DFT results

vacant O site near the interface of SiO2 on the (001) surface of Si0.75Ge0.25 strained to Si, 2.0 Å into the amorphous SiO2 from interface 1, total charge 0, reaction: Si-Si + NH3 → Si-NH2 + H-Si
functional: r2SCAN
remark: one path at one site in one model; an end point may not be fully relaxed; may include a change elsewhere in the stack; more than one step, with one saddle converged; the path dips below its end; not checked against measurements
reverse barrier: 1.05 eV

Tl substituting for Au at the Σ9 (221)[1-10] symmetric tilt grain boundary in fcc Au, one Tl atom per 0.51 nm² of boundary, pulled along its normal at 0 K with the lateral lattice held, 76-site bicrystal 5.8 Å across at its narrowest with boundaries 13 Å apart, strain counted from the clean bicrystal's length, tension positive
functional: r2SCAN
stress along the loading direction at 0% strain: -0.8 GPa
stress along the loading direction at 3% strain: 3.4 GPa
stress along the loading direction at 6% strain: 6.0 GPa

Co(C2H3O2)2(H2O)4(aq) + C2H3O2⁻ = Co(C2H3O2)3(H2O)3⁻ + H2O, ligand, in any protonation state: acetate
functional: r²SCAN-D4/SMD//B3LYP-D4 with no outer waters
remark: the same calculation in ωB97M-V/SMD missed its lab check; the method's mean absolute error on like measurements is 10.1 log units
lg K for complex formation at 25 °C: 5.1

hexagonal hafnium diboride (HfB2) (space group P6/mmm), interstitial O diffusion, at the highest-energy saddle point for 3D diffusion, O coordinated by 2 B
functional: r2SCAN
lower vibrational energy ħω of O perpendicular to the migration path (host atoms fixed): 92 meV
energy ħω of the higher of the two O modes transverse to the diffusion path (frozen lattice): 102 meV

4H-SiC (space group P63mc), vacancy of Si next to interstitial F, 4H polytype, charge -3, on the Si site with 4 C at 1.88 to 1.89 Å, atom: C with 3 Si at 1.76 to 1.77 Å, 2.5 Å from the defect
functional: r2SCAN
net Bader charge on C in the ground state: -2.62 e
Δq_Bader(C) relative to the pristine bulk: 0.11 e

gas-phase reaction Mo(N(CH3)2)4 + cyclo[OSiH2OSiH2] → Mo(OSiH2OSiH2N(CH3)2)(N(CH3)2)3, second reactant: a molecular model of a siloxane ring of two Si; surface modeled: silica
functional: transition-state theory with Eckart tunneling on ωB97M-V//ωB97X-D3(BJ)
remark: not checked against measurements; part of the path wasn't followed, so the barrier may be higher; overstated, as the saddle lies below the reactants
log10 of the fraction of collisions leading to reaction at 100 °C (high-pressure limit): 0.0
log10 of the fraction of collisions leading to reaction at 200 °C (high-pressure limit): -0.1
log10 of the fraction of collisions leading to reaction at 300 °C (high-pressure limit): -0.6
log10 of the fraction of collisions leading to reaction at 400 °C (high-pressure limit): -1.3

SiO2 α-quartz (0001) surface with 9.7 geminal SiOH per square nanometre after addition of 2.8 HF per square nanometre, one impact of a neutral 25 eV Ar atom, along the normal, aimed 0.1 Å from the highest Si atom, closest distance of the line 1.57 Å to H 1.6 Å above the top and 1.78 Å to O 1.6 Å above the top, with the slab at 0 K, depths taken from the host's highest atom, positive beneath, negative above
functional: r²SCAN molecular dynamics
remark: the total energy wasn't well conserved; one trajectory, not a mean
slab KE at t = 37.1 fs: 5.38 eV
slab KE at t = 40.1 fs: 8.35 eV
slab KE at t = 99.8 fs: 10.67 eV
slab KE at t = 196.9 fs: 11.62 eV
slab KE at t = 258.3 fs: 9.94 eV
slab KE at t = 351.9 fs: 6.69 eV

reaction Mo(CH3C(CH2)(CH3)N)((CH3)3CN)(N(CH3)2)2* → Mo((CH3)3CN)(N(CH3)2)2* + CH3C(CH2)(CH3)N* on Mo/Si-terminated tetragonal MoSi2(110)
functional: RPBE//rev-vdW-DF2
remark: this method puts whole depositions too far uphill
reaction energy E_rxn, non-interacting separate adsorbates: -1.69 eV

β-Si3N4(0001) with 6.0 NH2 and 6.0 NH per nm², band of the bend of NH bonded to two Si (the lower in wavenumber of 2 such; one mode per cell) at the reacting site after the step N-H* + SiHCl3 → N-SiHCl2* + HCl, 1.5 nm² cell
functional: r²SCAN+rVV10
remark: such values missed their lab check in r2SCAN+rVV10; the product may have lower forms
harm. freq.: 911 1/cm
harmonic wavenumber after deuteration (H → D): 664 1/cm

zircon-type hafnium orthosilicate, P dopant on a Si site complexed with a missing Hf atom (P_{Si}–v_{Hf}), lowest-energy configuration for each charge state
functional: DD-r²SCAN
remark: not checked against measurements
relaxation volume for q = -1, EF at the VBM: 3.2 Å³
relaxation volume of the defect with charge -1, electron chemical potential at the CBM: -0.7 Å³
biaxial strain coefficient of the formation energy ((001) plane, tensile strain positive) in charge state -1, Fermi energy at the valence-band maximum: -51 meV/%
minimum ∂E_form/∂ε over orientations, uniaxial tension along [100] with lateral relaxation, charge state -1, Fermi level at Ev: -90 meV/%
formation energy change per unit tensile strain under [100] uniaxial stress, highest value over orientations, q = -1, EF at the valence band maximum: 42 meV/%

amorphous hydrogenated silicon carbide (a-SiC:H) containing 42 at.% hydrogen (Si40C44H60 model), reaction Si-C + HCl → Si-Cl + H-C of one molecule with one Si-C bond, at a representative 1.88 Å Si–C bond, with the attacked Si coordinated by 4 C, and the leaving C by 2 H and 2 Si at 107°, 108° and 111° to that bond
functional: transition-state theory on r²SCAN+rVV10
remark: not checked against measurements; the glass is a bond-switching model; no tunnelling or back reaction
log10 of the pre-exponential factor in s⁻¹ at 25 °C, including the zero-point contribution: 10.9
log₁₀ of the elementary-step rate constant in s⁻¹ once the molecule has reached the bond, at 400 °C: -6.1
lg r at 400 °C (reaction frequency r per bond in s⁻¹, gas uptake equilibrated at 1 bar): -10.9
log10 of the pre-exponential factor in s⁻¹ at 400 °C, including the zero-point contribution: 11.7
log₁₀ of the elementary-step rate constant in s⁻¹ once the molecule has reached the bond, at 900 °C: 1.7
lg r at 900 °C (reaction frequency r per bond in s⁻¹, gas uptake equilibrated at 1 bar): -3.9

α-Al2O3 (0001) (hydroxylated, bridging OH: 15.3 nm⁻²), P atom (in a molecule with no bond to the surface; bonded to 3 O and C) of intact adsorbed BuPO3H2, coverage = 0.73/nm2
functional: HSE06 ΔSCF on r²SCAN+rVV10 geometries
remark: not checked against measurements
core-level P 2p3/2 binding-energy shift (relative to P bonded to 3 O and C in gaseous BuPO3H2): -1.71 eV

orthorhombic disilicon dinitride oxide (Si2N2O) (space group Cmc21), Cr dopant on a Si site (Cr_{Si}), net magnetization 2 μB (q = 0), 3 μB (q = -1)
functional: HSE06
ΔQ (0/-1): 2.00 amu^½ Å
maximum displacement of any atom between the q = 0 and q = -1 geometries: 0.32 angstrom

Gd-doped antipolar orthorhombic Pbca HfO2 with 6.25% Gd on the cation sites and 1.56% charge-compensating O vacancies on the O sites, epitaxially strained to the (111) plane of the polar phase at +2% biaxial strain, in its own lowest-energy orientation, single Hf30Gd2O63 SQS
functional: r²SCAN+rVV10
remark: not checked against measurements
energy relative to the polar orthorhombic Pca2_1 film: -11.6 meV per formula unit

(101) facet of anatase TiO2, fluorinated with 10.3 F per nm², reaction TiH2* + F* + SiH4(g) → TiH3* + SiH3F(g) at a top Ti atom (originally bonded to 4 O and 2 F), A = 1.16 nm² per surface cell
functional: HSE06-D3(BJ)//r²SCAN+rVV10
remark: not checked against measurements; a state may be metastable
ligand uptake energy (negative = exothermic): 1.55 eV

aqueous acid attack by H3O⁺ on cluster-modeled SiO2 (Si(OH)2F-OSi(OH)3) with hydrolytic Si-O bond rupture, associative attack at 1 molar etchant, with 2 more water molecules included explicitly
functional: PBE0-D3(BJ)/SMD//B3LYP-D4
remark: this method missed its lab check; probably too high, as the hydronium must stay beside the bond
free energy of the pre-reaction complex with respect to the isolated reactants at 25 °C: 15.8 kJ mol⁻¹
relative Gibbs energy of TS1 (Si-O formation, 25 °C, separated reactants taken as zero): 57.6 kJ mol⁻¹
relative Gibbs energy of intermediate 1 (adduct, 25 °C, separated reactants = 0): 52.5 kJ mol⁻¹
Gibbs energy ΔG of transition state 2 (transfer of hydrogen) relative to the infinitely separated reactants at 25 °C: 83.8 kJ mol⁻¹
ΔG(IM2) relative to isolated reactants (adduct, T = 25 °C): 80.9 kJ mol⁻¹
G(product complex) − G(separated reactants) at 25 °C: 41.6 kJ mol⁻¹